Computed values

Crystal; Symmetry; Case; Functional; Remark; Result
tetragonal Al₂HfTi₂; P4/mbm, #127; -; HSE06; -; calculated band gap 0.00 eV
orthorhombic Pb₄S₄SeSn; Imm2, #44; -; PET-OMat-S (machine-learned potential); -; volume 27.3 Å³ per atom
monoclinic PtSe₄Zr; C2/m, #12; 2D sheet, 2 layers; HSEsol; -; calculated smallest direct gap 1.128 eV
rhombohedral Hg₃Te₄Zn(112̄0) slab; R3m, #160; 9.1 Å film; HISS; -; ionization potential 5.68 eV
HfS₉SeSn₄; -; 2D sheet; HSE06; -; "lattice constant a 3.670 Å; lattice constant b 31.87 Å; height between the outermost atoms 3.064 Å"
trigonal Au₂Ba₅Sr₂; P3̄m1, #164; neutral Sr self-interstitial, 36-atom cell, from the pure elements; r²SCAN; doubtful: the cell, or its vacuum, may be too small for this result; formation energy 1.27 eV
monoclinic WO₂Cl₂ (tungsten(VI) dichloride dioxide); Cc, #9; 2D sheet, 1 layer; HSE06; -; ionization potential 8.99 eV
orthorhombic Pb₅S₂SeTe₂(0 1 0) slab; Imm2, #44; 6.2 Å film; HSE06; -; surface energy 0.08 J/m²
orthorhombic OTi₆(0 1 0) slab; Cmmm, #65; 8.1 Å film; GGA-PBEsol; -; density of states within about 0.2 eV of the Fermi level 1.443 states/eV per atom
monoclinic CsTe₄; P2₁/c, #14; -; r²SCAN; -; "lattice constant a 8.046 Å; lattice constant b 7.344 Å; lattice constant c 14.44 Å"
rhombohedral AgCl₃Sn(0001) slab; R3̄, #148; 12.0 Å film; HSE06; -; calculated smallest direct gap 4.051 eV
monoclinic In₂Ti₅; C2/m, #12; neutral interstitial H, 28-atom cell; HSE06; -; density of states within about 0.4 eV of the Fermi level 0.629 states/eV per atom
cubic CoIrSc₂; Fm3̄m, #225; neutral Sc vacancy, 32-atom cell; HSE06; -; "density of states within about 0.4 eV of the Fermi level 0.416 states/eV per atom; spin polarisation near the Fermi level -33.26 %; largest spin moment on one atom 1.654 μB"
triclinic C₂N₄Nb₅Ti; P1, #1; O-for-C substitution (next to 6 Nb), 1 in 8; HSE06; doubtful: it includes the strain energy of another functional's geometry; substitution energy -2.44 eV
In2Ga2S3Se; R3m; neutral S-on-In antisite (site 2 of 2), 32-atom cell; r²SCAN50; -; "calculated gap between filled and empty levels 3.383 eV; net spin moment of the cell 1 μB; largest spin moment on one atom 0.417 μB"
beta-diniobium carbide; -; Pb-for-Nb substitution, 1 in 18; r²SCAN; -; substitution energy 4.45 eV
AuAsTe4; C2/m; (010) surface, 4.2 Å film; GGA-PBEsol; -; calculated band gap 0.00 eV
monoclinic HgSSe₂Zn₂; Pm, #6; Ga-for-Zn substitution (site 2 of 4), 1 in 8; PET-MAD-S 1.6 (machine-learned potential); -; substitution energy 0.63 eV
α-quartz GeO2; P3121; Mn substituting for Ge, 1 in 9; r²SCAN; -; "net spin moment of the cell 3 μB; largest spin moment on one atom 2.424 μB"
Hf2Ti3Rh; R-3m; -; HSE06; -; density of states within about 0.4 eV of the Fermi level 0.985 states/eV per atom
monoclinic Au₃Bi₂Sn₂; C2/m, #12; -; GGA-PBEsol; -; bulk modulus 70 GPa
Co2CuAgAl4; C222; -; r²SCAN+rVV10; -; formation energy -0.25 eV per atom
Ba2Mg2Ag2AlGa; Pm; -; mBEEF; doubtful: it includes the strain energy of another functional's geometry; energy of mixing from BaMgAgGa and BaMgAgAl in the R3m structure 0.446 meV/atom
cubic HfTa; Pm3̄m, #221; -; MS0; -; volume 19.1 Å³ per atom
cubic PdRhYZn(1 1 0) slab; F4̄3m, #216; 11.4 Å film; HSE06; -; density of states within about 0.2 eV of the Fermi level 0.322 states/eV per atom
orthorhombic Hf₂MoPtSi₂(0 1 0) slab; Pmn2₁, #31; 13.4 Å film; HSE06; -; work function 4.78 eV
PtPdAgAl; P4mm; Cd substituting for Al, 1 in 8; r²SCAN; -; "lattice constant a 2.917 Å; lattice constant c 7.201 Å; mean distance from the doped site to its 12 nearest neighbours 2.761 Å; change in volume per atom 1.320 %"
tetragonal MnNb₅; P4/mmm, #123; -; GGA-PBEsol; -; volume 16.3 Å³ per atom
orthorhombic CrV(1 1 0) slab; Imma, #74; 5.8 Å film; LDA; -; density of states within about 0.2 eV of the Fermi level 1.264 states/eV per atom
cubic LuNaO₈Pd₆; Pm3̄, #200; neutral Pd vacancy, 32-atom cell, from the pure elements; MACE-MPA-0 (machine-learned potential); -; formation energy 1.23 eV
orthorhombic Se₂Te₃Zn₅; Imm2, #44; -; rMS-RPBEl; doubtful: it includes the strain energy of another functional's geometry; formation energy -0.49 eV per atom
Sr2In; P31m; neutral In interstitial, 27-atom cell; GGA-PBEsol; -; density of states within about 0.4 eV of the Fermi level 0.849 states/eV per atom